Calculated properties

1. GeHfO4 (P21/c, #14): DFT-r2SCAN formation energy -2.71 eV per atom